Relaxed structures from a DFT study of interstitial O near the interface of HfO2 on Si(001)

They can include metastable forms and reference structures, such as a clean host or a free molecule. Learned potentials proposed many of the starting structures, and made any amorphous part.

A periodic cell (H4Hf39O91Si104, charge +2), relaxed in r2SCAN:
238
Lattice="10.8885 0 0 0 10.8885 0 -0.3885 -0.5417 31.6355" pbc="T T T"
O 1 4.171 0.204
O 1.298 9.31 0.198
Si 10.764 10.019 0.195
O 1.347 1.617 0.296
Si 7.495 8.251 0.364
Si 5.362 10.698 0.417
Si 10.785 5.307 0.638
Si 5.596 4.77 0.696
Si 2.405 8.179 0.731
Si 7.379 3.134 0.755
Si 9.207 9.327 1.782
Si 6.522 1.293 1.872
Si 1.805 1.954 1.915
Si 9.25 4.076 1.887
Si 6.505 6.667 1.867
Si 3.921 9.52 1.87
Si 3.69 3.733 1.962
Si 1.163 6.705 2.016
Si 8.013 -0.013 3.144
Si 2.59 0.072 3.166
Si 10.782 2.752 3.155
Si 5.253 8.122 3.23
Si 10.658 8.121 3.246
Si 5.218 2.619 3.34
Si 2.583 5.352 3.286
Si 7.981 5.473 3.278
Si 9.42 1.337 4.5
Si 6.661 9.497 4.541
Si 1.162 9.572 4.506
Si 1.163 4.081 4.646
Si 6.617 4.058 4.591
Si 3.902 6.771 4.606
Si 3.898 1.291 4.705
Si 9.339 6.791 4.655
Si 10.708 -0.013 5.928
Si 8.027 2.686 5.889
Si 2.516 8.169 5.893
Si 5.307 -0.069 5.968
Si 2.521 2.695 5.988
Si 5.264 5.414 5.967
Si 10.717 5.441 5.995
Si 7.979 8.166 5.962
Si 1.165 1.331 7.318
Si 6.664 1.334 7.294
Si 9.353 4.045 7.294
Si 3.9 4.061 7.334
Si 1.193 6.816 7.324
Si 6.629 6.79 7.307
Si 3.907 9.473 7.287
Si 9.351 9.518 7.314
Si 2.554 -0.033 8.63
Si 8.004 5.424 8.634
Si 7.997 -0.019 8.688
Si 5.287 2.69 8.663
Si 10.709 2.703 8.668
Si 2.549 5.436 8.691
Si 5.252 8.124 8.664
Si 10.708 8.158 8.681
Si 3.894 1.321 10.009
Si 9.363 1.355 10.035
Si 1.177 4.056 10.042
Si 6.655 4.084 9.996
Si 9.353 6.762 10.028
Si 1.213 9.512 10.012
Si 6.6 9.494 10.026
Si 3.93 6.776 10.058
Si -0.127 0.003 11.357
Si 5.228 -0.034 11.388
Si 2.547 2.682 11.393
Si 8.017 2.754 11.362
Si 5.301 5.397 11.395
Si 10.721 5.419 11.414
Si 7.943 8.092 11.367
Si 2.562 8.155 11.382
Si 6.579 1.431 12.637
Si 9.354 9.498 12.593
Si 3.935 4.032 12.737
Si 1.242 6.773 12.739
Si 1.2 1.335 12.803
Si 9.367 4.066 12.805
Si 6.623 6.733 12.816
Si 3.884 9.49 12.802
Si 7.988 0.05 13.814
Si 10.689 8.154 13.964
Si 5.27 2.697 14.146
Si 2.649 5.415 14.108
Si 2.546 -0.021 14.203
Si -0.12 2.734 14.179
Si 7.996 5.375 14.214
Si 5.22 8.087 14.152
Si 6.683 9.599 15.157
Si 9.241 1.327 15.304
Si 9.472 6.77 15.415
Si 1.123 9.425 15.434
Si 1.317 4.096 15.532
Si 3.965 1.307 15.583
Si 6.598 4.023 15.615
Si 3.925 6.727 15.654
Si 8.118 8.347 16.429
Si 10.328 -0.282 16.553
Si 0.344 5.877 16.717
Si 1.986 7.628 16.668
Si 5.563 -0.01 16.759
Si 7.687 2.295 16.796
Si 2.922 2.971 16.907
Si 5.154 5.205 17.113
O 9.176 9.496 17.204
O 6.983 7.651 17.328
O 6.646 1.107 17.352
O 4.046 4.017 17.621
O 10.585 0.438 18.022
H 8.389 2.842 17.984
O 5.013 9.897 17.982
H 2.154 8.062 18.074
O -0.009 5.424 18.232
O 2.378 2.345 18.329
O 5.752 5.76 18.544
Hf 5.979 8.007 19.018
Hf 9.215 10.241 19.295
Hf 0.982 1.394 19.446
O 7.712 8.986 19.405
O 1.67 10.3 19.54
O 3.911 7.9 19.571
Hf 3.674 10.002 19.695
O 10.571 2.842 19.794
O 8.573 6.16 19.833
O 8.076 0.91 19.895
O 4.301 1.072 19.956
O 5.957 3.019 20.017
Hf 10.111 4.862 19.951
Hf 3.917 3.184 20.118
O 10.121 8.751 20.269
Hf 6.822 4.97 20.415
O 2.476 4.573 20.46
O 8.489 3.784 20.631
O 5.479 9.75 20.633
O 10.481 0.382 20.792
Hf 6.231 0.942 20.763
O 6.516 7.144 20.755
O 4.812 5.077 21.03
O 2.065 1.976 21.066
Hf 3.329 6.625 21.097
Hf 8.4 7.843 21.146
Hf 9.201 2.028 21.364
O 0.35 5.265 21.535
Hf 0.846 9.581 21.456
O 1.511 7.645 21.551
O 2.925 10.09 21.643
O 7.641 9.883 21.867
O 7.3 1.978 22.188
O 4.022 2.91 22.198
Hf 1.672 3.798 22.253
O 4.404 7.671 22.319
O 9.138 6.316 22.402
O 6.894 4.909 22.493
O 5.258 0.503 22.646
O -0.224 2.827 22.565
Hf 3.228 0.907 22.693
Hf 5.713 9.098 22.705
O 10.16 8.701 22.799
O 3.033 5.448 22.902
Hf 0.161 6.756 22.962
Hf 4.993 4.539 23.166
O 7.424 7.942 23.239
O 1.011 -0.293 23.314
O 9.191 0.801 23.411
O 2.04 2.249 23.679
Hf 8.631 9.765 23.665
Hf 7.842 5.989 23.988
Hf 0.202 1.491 24.076
Hf 6.824 1.486 24.094
O 0.89 5.042 24.058
O 1.64 7.758 24.309
O 5.869 3.212 24.428
O 6.707 10.366 24.397
O 3.32 -0.211 24.475
O 5.727 5.98 24.499
O 4.981 8.599 24.725
O 9.953 6.64 24.819
Hf 2.639 6.043 24.892
O 3.66 4.288 25.08
Hf 1.686 9.615 25.191
O 8.593 4.415 25.284
O 0.193 2.849 25.549
O 5.241 1.292 25.65
O 8.88 9.648 25.67
O 0.788 0.44 25.833
O 8.036 1.549 25.794
Hf -0.302 4.823 25.759
O 7.661 7.038 25.806
Hf 4.791 10.264 25.877
Hf 5.69 7.262 26.054
Hf 4.545 3.042 26.273
O 1.425 5.739 26.505
O 3.674 6.872 26.462
Hf 9.392 7.804 26.48
O 0.352 8.737 26.682
O 3.06 9.506 26.774
Hf 7.951 3.272 26.916
O 6.1 4.171 26.91
O 6.245 9.198 27.029
Hf 8.032 -0.133 27.298
O 2.505 2.716 27.305
Hf 0.558 1.793 27.356
O 9.975 3.425 27.518
O 9.908 6.088 27.541
O 9.86 0.488 27.84
O 4.526 0.314 27.957
O 7.192 1.722 28.086
Hf 2.375 6.681 28.063
O 6.168 6.725 28.07
O 8.89 8.893 28.149
Hf -0.026 9.667 28.541
O 1.46 0.188 28.588
O 3.805 5.373 28.619
O 4.79 2.973 28.683
O 7.934 4.377 28.807
Hf 3.166 9.92 28.792
Hf 5.941 4.912 28.891
Hf 2.766 3.684 29.025
Hf 10.028 4.811 29.039
O 1.276 5.19 29.037
O 1.657 8.42 28.969
Hf 6.375 8.468 29.14
O 6.95 -0.455 29.177
O 4.399 8.414 29.215
Hf 5.686 1.154 29.277
O 0.543 2.632 29.458
O 10.035 9.971 30.39
O 7.385 7.242 30.472
O 4.45 -0.021 30.639
O 2.751 2.616 30.697
O 5.277 4.707 30.773
H 7.182 2.253 30.899
O 9.819 5.426 30.912
Si 1.166 2.39 30.962
H 2.637 6.993 31.173
O 6.075 8.99 31.555

A periodic cell (H4Hf39O91Si104, charge +2), relaxed in r2SCAN:
238
Lattice="10.8885 0 0 0 10.8885 0 -0.3885 -0.5417 31.6355" pbc="T T T"
O 1.538 9.667 0.197
Si 0.243 10.638 0.225
O 0.937 4.013 0.284
O 1.031 1.422 0.366
Si 7.703 8.412 0.4
Si 5.523 10.798 0.534
Si 5.705 4.838 0.73
Si 10.812 5.275 0.657
Si 2.47 8.377 0.684
Si 7.461 3.176 0.804
Si 9.459 9.604 1.694
Si 1.216 6.808 1.9
Si 6.64 6.773 1.87
Si 4.036 9.574 1.907
Si 6.636 1.37 1.991
Si 1.798 1.954 2.035
Si 3.738 3.776 1.952
Si 9.289 4.123 1.972
Si 8.135 0.029 3.183
Si 2.66 0.078 3.216
Si 10.803 2.801 3.244
Si 2.612 5.436 3.226
Si 10.718 8.211 3.176
Si 8.022 5.539 3.328
Si 5.342 8.165 3.253
Si 5.255 2.683 3.371
Si 1.216 9.585 4.525
Si 9.466 1.375 4.578
Si 6.651 4.12 4.625
Si 1.225 4.169 4.646
Si 3.957 6.809 4.593
Si 9.409 6.886 4.633
Si 6.739 9.552 4.556
Si 3.94 1.351 4.731
Si 8.058 2.737 5.923
Si 2.573 8.196 5.903
Si 5.36 -0.023 5.974
Si 10.771 0.012 5.958
Si 2.562 2.761 6
Si 5.294 5.464 5.989
Si 10.759 5.515 5.989
Si 8.038 8.217 5.977
Si 1.213 1.38 7.329
Si 6.698 1.376 7.316
Si 9.397 4.107 7.295
Si 6.674 6.839 7.313
Si 1.238 6.858 7.338
Si 3.956 9.514 7.29
Si 9.399 9.558 7.34
Si 3.939 4.106 7.358
Si 2.597 0.005 8.634
Si 8.038 5.466 8.643
Si 8.031 0.016 8.704
Si 5.317 2.725 8.683
Si 10.74 2.746 8.669
Si 2.579 5.472 8.709
Si 5.291 8.164 8.672
Si 10.747 8.19 8.699
Si 3.925 1.352 10.024
Si 9.394 1.395 10.04
Si 6.688 4.12 10.005
Si 9.385 6.796 10.041
Si 6.632 9.528 10.04
Si 1.249 9.551 10.017
Si 1.205 4.088 10.054
Si 3.963 6.813 10.065
Si -0.103 0.034 11.36
Si 5.251 -0.009 11.401
Si 2.568 2.707 11.403
Si 8.04 2.782 11.37
Si 5.325 5.425 11.4
Si 10.741 5.442 11.425
Si 7.967 8.119 11.378
Si 2.586 8.185 11.388
Si 6.599 1.456 12.643
Si 9.376 9.526 12.595
Si 3.957 4.058 12.742
Si 1.263 6.798 12.742
Si 1.218 1.359 12.811
Si 9.385 4.088 12.814
Si 6.643 6.755 12.824
Si 3.902 9.513 12.81
Si 8.001 0.067 13.817
Si 10.702 8.172 13.965
Si 2.663 5.434 14.112
Si 2.556 -0.005 14.207
Si 5.282 2.713 14.151
Si -0.11 2.75 14.186
Si 8.006 5.387 14.221
Si 5.229 8.1 14.158
Si 6.69 9.613 15.155
Si 9.247 1.342 15.309
Si 9.482 6.783 15.413
Si 1.132 9.438 15.437
Si 1.326 4.112 15.534
Si 3.974 1.319 15.585
Si 6.607 4.032 15.624
Si 3.933 6.74 15.662
Si 8.111 8.345 16.423
Si 10.323 -0.281 16.545
Si 0.348 5.888 16.719
Si 1.99 7.64 16.671
Si 5.563 -0.007 16.759
Si 7.688 2.298 16.805
Si 2.919 2.976 16.909
Si 5.152 5.205 17.115
O 9.172 9.494 17.198
O 6.975 7.648 17.321
O 6.646 1.108 17.358
O 4.042 4.019 17.629
O 10.568 0.436 18.017
H 8.386 2.841 17.998
O 5.005 9.89 17.975
H 2.148 8.081 18.075
O -0.017 5.424 18.229
O 2.371 2.341 18.328
O 5.752 5.755 18.549
Hf 5.967 7.989 19.015
Hf 9.202 10.22 19.28
Hf 0.966 1.376 19.432
O 7.698 8.967 19.404
O 1.647 10.278 19.52
O 3.892 7.87 19.561
Hf 3.65 9.971 19.674
O 10.548 2.819 19.782
O 8.546 6.139 19.824
O 8.054 0.878 19.89
Hf 10.083 4.838 19.931
O 4.274 1.044 19.952
O 5.932 2.994 20.006
Hf 3.893 3.158 20.105
O 10.104 8.723 20.249
Hf 6.796 4.949 20.41
O 2.447 4.545 20.455
O 8.462 3.759 20.619
O 5.451 9.719 20.62
Hf 6.205 0.911 20.748
O 10.462 0.357 20.778
O 6.496 7.132 20.765
O 4.783 5.051 21.017
O 2.042 1.948 21.056
Hf 3.292 6.591 21.079
Hf 8.385 7.819 21.142
Hf 9.174 2.002 21.348
Hf 0.819 9.543 21.433
O 0.314 5.23 21.52
O 1.475 7.607 21.54
O 2.896 10.055 21.621
O 7.598 9.843 21.872
O 7.272 1.951 22.172
O 4.001 2.876 22.187
Hf 1.64 3.764 22.243
O 4.365 7.632 22.306
O 9.093 6.277 22.394
O 6.854 4.878 22.488
O 5.236 0.472 22.631
O -0.253 2.792 22.553
Hf 3.207 0.869 22.671
Hf 5.681 9.045 22.69
O 10.11 8.658 22.777
O 3.002 5.413 22.892
Hf 0.117 6.71 22.951
Hf 4.958 4.506 23.155
O 0.969 -0.354 23.298
O 7.388 7.909 23.256
O 9.164 0.752 23.391
O 2.012 2.197 23.656
Hf 8.595 9.722 23.664
Hf 0.173 1.441 24.049
O 0.848 4.997 24.036
Hf 7.792 5.956 23.986
Hf 6.77 1.453 24.066
O 1.601 7.696 24.294
O 3.288 -0.272 24.442
O 5.837 3.182 24.43
O 6.644 10.33 24.407
O 5.67 5.936 24.505
O 4.946 8.524 24.721
O 9.9 6.587 24.809
Hf 2.599 5.989 24.882
O 3.592 4.213 25.052
O 8.534 4.359 25.237
Hf 1.633 9.557 25.155
O 0.178 2.794 25.524
O 5.174 1.258 25.622
Hf 10.519 4.75 25.734
O 8.812 9.562 25.66
O 0.756 0.394 25.805
O 7.989 1.499 25.751
O 7.608 6.954 25.843
Hf 4.781 10.213 25.83
Hf 5.64 7.208 26.082
Hf 4.474 2.993 26.256
O 1.368 5.639 26.475
O 3.618 6.771 26.499
Hf 9.36 7.728 26.489
O 0.299 8.692 26.635
O 3.044 9.409 26.707
Hf 7.862 3.227 26.87
O 5.998 4.137 26.909
O 6.201 9.153 27.021
Hf 7.977 -0.176 27.253
Hf 0.476 1.72 27.331
O 2.435 2.666 27.354
O 9.882 3.344 27.443
O 9.889 5.996 27.534
O 9.813 0.403 27.78
O 4.463 0.269 27.951
O 7.151 1.688 28.035
Hf 2.258 6.52 28.057
O 6.087 6.713 28.13
O 8.86 8.825 28.161
O 1.412 0.13 28.544
Hf -0.101 9.608 28.558
O 3.734 5.302 28.688
Hf 3.091 9.818 28.66
O 4.745 2.927 28.759
O 7.867 4.329 28.771
Hf 5.877 4.879 28.893
O 1.611 8.308 28.892
Hf 9.94 4.666 29.031
O 1.216 4.997 29.03
O 6.966 -0.474 29.133
Hf 2.752 3.56 29.082
Hf 6.402 8.464 29.183
Hf 5.653 1.092 29.263
O 4.442 8.56 29.369
O 0.16 2.504 29.516
O 10.157 10.128 30.388
O 7.497 7.345 30.508
O 2.485 2.321 30.627
O 4.669 0.187 30.821
O 5.335 4.735 30.795
Si 0.905 2.241 30.937
O 9.813 5.284 30.899
H 7.284 2.272 30.964
H 2.675 7.2 31.11
O 6.214 9.096 31.631

A periodic cell (H4Hf39O91Si104, charge +2), relaxed in r2SCAN:
238
Lattice="10.8885 0 0 0 10.8885 0 -0.3885 -0.5417 31.6355" pbc="T T T"
O 1.223 9.166 0.167
O 1.187 4.02 0.31
Si 2.584 3.193 0.381
Si 7.557 8.338 0.353
Si 0.067 10.299 0.407
Si 5.315 10.708 0.412
Si 0.012 5.112 0.648
O 2.202 1.652 0.715
Si 7.453 3.118 0.717
Si 5.859 4.922 0.678
Si 2.371 8.121 0.677
Si 9.245 9.354 1.711
Si 1.121 1.023 1.8
Si 6.523 1.291 1.834
Si 9.304 3.967 1.906
Si 4.011 4.108 1.94
Si 6.673 6.739 1.886
Si 3.887 9.452 1.853
Si 1.148 6.657 1.992
Si 10.72 2.538 3.139
Si 7.987 10.807 3.104
Si 5.252 8.07 3.204
Si 10.599 8.051 3.2
Si 5.202 2.598 3.273
Si 2.593 5.382 3.301
Si 8.034 5.402 3.278
Si 2.518 10.731 3.277
Si 9.341 1.24 4.531
Si 1.183 3.95 4.53
Si 6.634 9.458 4.514
Si 3.844 1.255 4.614
Si 6.608 3.999 4.567
Si 3.906 6.756 4.634
Si 1.108 9.391 4.578
Si 9.349 6.728 4.657
Si 5.274 -0.099 5.917
Si 7.994 2.626 5.902
Si 10.744 5.33 5.928
Si 7.963 8.112 5.942
Si 10.675 10.785 5.935
Si 2.513 2.63 5.961
Si 5.267 5.361 5.953
Si 2.504 8.077 5.961
Si 1.136 1.281 7.284
Si 6.615 1.284 7.276
Si 3.879 4.012 7.302
Si 9.344 4 7.261
Si 1.171 6.705 7.321
Si 6.611 6.751 7.289
Si 3.883 9.46 7.269
Si 9.315 9.457 7.315
Si 2.531 -0.066 8.627
Si 7.999 5.383 8.615
Si 5.238 8.096 8.646
Si 7.963 -0.069 8.683
Si 5.26 2.646 8.655
Si 10.693 2.655 8.651
Si 2.539 5.361 8.699
Si 10.689 8.083 8.668
Si 3.86 1.298 9.996
Si 9.331 1.322 10.007
Si 1.15 4.006 10.035
Si 6.628 4.053 9.966
Si 3.902 6.749 10.025
Si 9.324 6.724 10.019
Si 1.181 9.473 9.981
Si 6.57 9.461 10.018
Si 10.734 -0.033 11.342
Si 5.202 -0.06 11.388
Si 2.524 2.647 11.405
Si 7.995 2.726 11.35
Si 5.283 5.375 11.377
Si 10.699 5.383 11.412
Si 2.538 8.125 11.368
Si 7.923 8.063 11.371
Si 6.551 1.413 12.618
Si 9.332 9.474 12.583
Si 3.913 4.019 12.714
Si 1.216 6.751 12.717
Si 1.168 1.302 12.79
Si 9.336 4.044 12.789
Si 6.596 6.711 12.802
Si 3.85 9.47 12.781
Si 7.972 0.033 13.828
Si 10.674 8.137 13.974
Si 5.261 2.692 14.142
Si 2.628 5.404 14.104
Si 5.193 8.072 14.149
Si 2.52 -0.046 14.201
Si -0.15 2.712 14.171
Si 7.971 5.358 14.215
Si 6.644 9.593 15.141
Si 9.219 1.323 15.309
Si 9.438 6.76 15.405
Si 1.1 9.413 15.442
Si 3.942 1.305 15.538
Si 1.278 4.088 15.496
Si 6.576 4.023 15.611
Si 3.897 6.722 15.638
Si 8.084 8.349 16.462
Si 10.305 10.603 16.577
Si 0.317 5.867 16.731
Si 1.968 7.62 16.678
Si 5.534 -0.009 16.762
Si 7.67 2.302 16.808
Si 2.886 2.964 16.887
Si 5.124 5.21 17.118
O 9.152 9.488 17.185
O 6.62 1.113 17.312
O 6.928 7.648 17.305
O 4.006 4.02 17.533
O 4.975 9.899 17.944
O 10.564 0.426 18.028
H 8.366 2.846 17.997
H 2.161 8.04 18.082
O 2.309 2.306 18.246
O -0.025 5.404 18.226
O 5.705 5.763 18.534
Hf 5.963 8.009 19.061
Hf 9.208 10.253 19.335
O 7.718 8.978 19.37
Hf 0.985 1.414 19.48
O 1.667 10.312 19.534
O 3.905 7.915 19.568
Hf 3.669 10.028 19.718
O 10.561 2.853 19.776
O 8.567 6.153 19.822
O 8.073 0.935 19.873
O 4.333 1.086 19.909
O 5.984 3.035 20.021
Hf 10.105 4.87 19.992
Hf 3.952 3.192 20.238
O 10.121 8.757 20.289
O 2.494 4.579 20.471
Hf 6.84 4.965 20.466
O 5.505 9.745 20.599
O 8.509 3.792 20.685
O 10.478 0.393 20.789
Hf 6.242 0.927 20.774
O 6.522 7.139 20.753
O 2.094 1.995 21.063
O 4.826 5.078 21.064
Hf 3.34 6.643 21.137
Hf 8.399 7.867 21.167
Hf 9.206 2.022 21.401
O 0.366 5.305 21.537
Hf 0.861 9.6 21.479
O 1.534 7.671 21.563
O 2.952 10.094 21.635
O 7.683 9.904 21.835
O 7.299 1.962 22.192
O 4.06 2.898 22.247
Hf 1.67 3.841 22.287
O 4.428 7.705 22.32
O 9.157 6.363 22.394
O -0.215 2.858 22.55
O 6.918 4.939 22.509
O 5.24 0.469 22.635
Hf 5.728 9.137 22.736
Hf 3.199 0.885 22.759
O 10.21 8.758 22.831
O 3.041 5.474 22.917
Hf 0.179 6.799 22.99
Hf 5.018 4.569 23.226
O 7.448 7.991 23.226
O 1.083 -0.205 23.26
O 9.232 0.811 23.385
O 2.049 2.297 23.681
Hf 8.651 9.787 23.703
Hf 7.868 6.037 24.01
Hf 0.216 1.522 24.091
Hf 6.821 1.509 24.118
O 0.886 5.083 24.054
O 1.644 7.789 24.331
O 5.924 3.248 24.433
O 6.743 10.384 24.377
O 3.301 -0.199 24.518
O 5.765 6.038 24.489
O 5.005 8.653 24.733
O 9.961 6.705 24.828
Hf 2.636 6.059 24.938
O 3.698 4.328 25.068
O 8.585 4.456 25.211
Hf 1.66 9.623 25.276
O 0.264 2.91 25.53
O 5.218 1.319 25.624
O 8.916 9.673 25.697
O 0.728 0.443 25.8
O 8.047 1.567 25.766
Hf 10.559 4.862 25.763
O 7.688 7.099 25.817
Hf 4.77 10.297 25.919
Hf 5.713 7.3 26.064
Hf 4.498 3.057 26.322
O 3.693 6.926 26.448
O 1.454 5.729 26.545
Hf 9.433 7.821 26.569
O 0.385 8.742 26.767
O 3.046 9.537 26.813
Hf 7.873 3.341 26.867
O 6.037 4.278 26.85
O 6.254 9.249 27.038
O 2.576 2.741 27.24
Hf 8.048 -0.082 27.306
Hf 0.539 1.886 27.351
O 9.845 3.447 27.375
O 9.923 6.05 27.503
O 9.848 0.563 27.881
O 4.508 0.364 27.954
O 7.134 1.75 28.018
Hf 2.397 6.809 28.097
O 6.171 6.792 28.073
O 8.915 8.96 28.209
O 1.454 0.293 28.567
O 4.796 3.032 28.635
O 3.754 5.423 28.631
O 7.879 4.375 28.747
Hf -0.052 9.781 28.69
Hf 5.924 4.948 28.843
Hf 3.132 10.012 28.849
Hf 2.604 3.756 28.999
Hf 10.186 4.699 29.012
O 0.643 3.069 29.065
Hf 6.352 8.529 29.138
O 1.659 8.551 29.051
O 6.932 -0.393 29.192
O 1.266 5.486 29.152
O 4.369 8.46 29.193
Hf 5.658 1.234 29.251
O 7.436 7.347 30.465
O 10.205 10.208 30.548
O 4.412 -0.009 30.639
O 3.009 2.732 30.64
O 5.402 4.827 30.77
H 7.29 2.232 30.88
O 9.836 5.101 30.928
H 2.655 6.905 31.17
O 6.038 9.003 31.588

A periodic cell (H4Hf39O91Si104, charge +1, net moment 1 μB), relaxed in r2SCAN:
238
Lattice="10.8885 0 0 0 10.8885 0 -0.3885 -0.5417 31.6355" pbc="T T T"
O 6.535 9.663 -0.001
O 0.898 3.717 0.386
Si 7.788 8.594 0.446
Si 5.358 10.764 0.468
Si 2.475 8.261 0.6
Si 10.833 5.047 0.695
Si 5.894 5.059 0.691
Si 7.382 3.171 0.762
Si 1.109 6.758 1.849
Si 6.477 1.353 1.92
Si 4.058 4.206 1.909
Si 6.76 6.892 1.895
Si 3.911 9.495 1.916
Si 9.201 4.003 1.98
Si 9.401 9.663 2.034
Si 0.288 0.495 2.102
Si 10.503 2.495 3.212
Si 2.51 5.408 3.188
Si 2.329 10.712 3.229
Si 7.846 -0.021 3.306
Si 5.093 2.65 3.292
Si 7.941 5.435 3.342
Si 10.591 8.034 3.268
Si 5.24 8.093 3.256
Si 1.113 3.934 4.47
Si 3.699 1.26 4.575
Si 6.526 4.007 4.62
Si 3.843 6.73 4.609
Si 6.535 9.464 4.636
Si 9.195 1.283 4.713
Si 9.307 6.721 4.701
Si 1.097 9.338 4.664
Si 5.129 -0.072 5.937
Si 10.69 5.3 5.933
Si 2.431 2.654 5.95
Si 7.874 2.672 6.029
Si 5.185 5.369 5.976
Si 2.481 8.036 6.016
Si 7.925 8.12 5.988
Si 10.621 10.776 5.971
Si 1.087 1.282 7.308
Si 6.504 1.274 7.334
Si 3.819 3.999 7.329
Si 9.3 4.009 7.325
Si 6.562 6.746 7.315
Si 3.826 9.446 7.327
Si 1.128 6.66 7.351
Si 9.279 9.447 7.367
Si 7.952 5.399 8.649
Si 2.473 -0.063 8.651
Si 7.902 -0.072 8.698
Si 5.183 2.646 8.701
Si 10.646 2.648 8.681
Si 2.491 5.344 8.732
Si 5.202 8.097 8.676
Si 10.652 8.065 8.688
Si 3.812 1.276 10.046
Si 9.29 1.303 10.034
Si 6.597 4.041 9.995
Si 1.149 9.451 10.01
Si 1.118 3.981 10.076
Si 3.877 6.73 10.056
Si 9.294 6.716 10.06
Si 6.543 9.444 10.058
Si 5.174 -0.071 11.404
Si 10.7 -0.05 11.353
Si 2.486 2.632 11.435
Si 7.966 2.719 11.363
Si 5.258 5.365 11.397
Si 10.673 5.371 11.429
Si 2.518 8.117 11.383
Si 7.898 8.057 11.395
Si 6.535 1.397 12.641
Si 9.311 9.461 12.612
Si 3.895 3.999 12.743
Si 1.202 6.736 12.74
Si 1.141 1.279 12.817
Si 9.322 4.025 12.813
Si 6.579 6.694 12.829
Si 3.84 9.45 12.811
Si 7.956 0.029 13.82
Si 10.662 8.123 13.971
Si 5.24 2.673 14.147
Si 2.62 5.392 14.11
Si 2.51 -0.059 14.211
Si -0.158 2.7 14.186
Si 7.965 5.345 14.22
Si 5.188 8.06 14.163
Si 6.663 9.572 15.158
Si 9.211 1.3 15.315
Si 9.448 6.738 15.419
Si 1.1 9.389 15.443
Si 1.293 4.065 15.527
Si 3.941 1.279 15.578
Si 6.573 3.997 15.617
Si 3.897 6.701 15.659
Si 8.11 8.33 16.429
Si 10.316 10.586 16.554
Si 0.325 5.845 16.712
Si 1.961 7.596 16.68
Si 5.548 -0.027 16.751
Si 7.665 2.277 16.803
Si 2.911 2.954 16.896
Si 5.14 5.19 17.111
O 9.168 9.478 17.204
O 6.973 7.629 17.321
O 6.62 1.093 17.357
O 4.035 3.998 17.612
O 10.589 0.419 18.019
H 8.369 2.831 17.986
O 5.01 9.875 17.97
H 2.124 8.015 18.091
O -0.013 5.399 18.229
O 2.369 2.329 18.312
O 5.743 5.747 18.538
Hf 5.987 8.005 19.012
Hf 9.226 10.233 19.3
Hf 0.992 1.392 19.444
O 7.726 8.976 19.385
O 1.691 10.299 19.532
O 3.927 7.907 19.563
Hf 3.695 10.011 19.692
O 10.581 2.841 19.78
O 8.584 6.154 19.819
O 8.096 0.916 19.88
O 4.327 1.079 19.923
O 5.98 3.022 20.003
Hf 10.124 4.862 19.961
Hf 3.938 3.187 20.115
O 10.139 8.747 20.272
O 2.507 4.583 20.444
Hf 6.843 4.97 20.407
O 8.508 3.783 20.633
O 5.51 9.759 20.617
Hf 6.25 0.954 20.746
O 6.532 7.141 20.742
O 10.499 0.38 20.786
O 2.091 1.984 21.05
O 4.842 5.08 21.027
Hf 3.367 6.638 21.096
Hf 8.412 7.844 21.137
Hf 9.226 2.025 21.359
O 0.387 5.282 21.521
O 1.55 7.657 21.534
Hf 0.881 9.591 21.453
O 2.964 10.094 21.632
O 7.692 9.88 21.839
O 7.324 1.98 22.173
O 4.051 2.917 22.186
Hf 1.706 3.815 22.242
O 4.439 7.691 22.319
O 9.18 6.335 22.384
O -0.194 2.847 22.54
O 6.932 4.928 22.483
O 5.281 0.504 22.625
Hf 3.246 0.908 22.699
Hf 5.751 9.124 22.701
O 10.225 8.728 22.809
O 3.073 5.461 22.884
Hf 0.205 6.777 22.95
Hf 5.033 4.554 23.164
O 7.465 7.957 23.22
O 1.081 -0.249 23.279
O 9.232 0.812 23.381
O 2.073 2.278 23.665
Hf 8.676 9.775 23.655
O 0.937 5.07 24.035
Hf 7.885 6.008 23.981
Hf 0.237 1.512 24.055
Hf 6.867 1.496 24.086
O 1.703 7.784 24.283
O 5.903 3.217 24.399
O 6.763 10.382 24.357
O 3.37 -0.184 24.48
O 5.781 6.008 24.495
O 5.044 8.632 24.729
O 10.002 6.669 24.802
Hf 2.7 6.072 24.87
O 3.717 4.312 25.05
Hf 1.737 9.626 25.207
O 8.645 4.438 25.258
O 0.249 2.883 25.516
O 5.302 1.306 25.654
Hf -0.25 4.856 25.738
O 8.93 9.676 25.656
O 0.822 0.462 25.785
O 8.09 1.573 25.765
O 7.722 7.069 25.789
Hf 4.826 10.286 25.902
Hf 5.761 7.304 26.059
Hf 4.586 3.061 26.258
O 3.746 6.898 26.428
O 1.489 5.766 26.474
Hf 9.459 7.83 26.483
O 0.413 8.742 26.642
O 3.119 9.518 26.779
Hf 7.997 3.306 26.895
O 6.142 4.201 26.863
O 6.318 9.253 27.021
Hf 8.081 -0.086 27.275
Hf 0.648 1.816 27.317
O 2.596 2.766 27.258
O 10.036 3.428 27.495
O 9.966 6.102 27.505
O 9.906 0.55 27.81
O 4.557 0.356 27.972
O 7.216 1.765 28.05
Hf 2.426 6.76 28.022
O 6.279 6.795 28.097
O 8.955 8.947 28.148
O 1.526 0.226 28.44
O 3.869 5.457 28.601
Hf 0.002 9.733 28.555
O 4.844 3.034 28.703
O 7.996 4.421 28.74
Hf 6.006 4.957 28.844
Hf 3.214 9.962 28.847
O 1.719 8.474 28.91
Hf 2.815 3.788 28.987
Hf 10.127 4.786 29.004
O 1.327 5.31 29.013
O 7.015 -0.39 29.171
O 4.495 8.492 29.231
Hf 6.486 8.532 29.183
Hf 5.73 1.2 29.281
O 0.745 2.776 29.399
O 10.335 10.174 30.408
O 7.659 7.549 30.556
O 4.489 0.032 30.652
O 5.506 4.92 30.747
O 2.859 2.971 30.781
H 7.212 2.25 30.917
Si 1.356 2.381 30.905
O 9.882 5.071 30.923
H 2.736 6.941 31.138
O 1.49 0.8 31.166
Si 0.507 -0.452 31.59
O 1.387 9.054 31.558
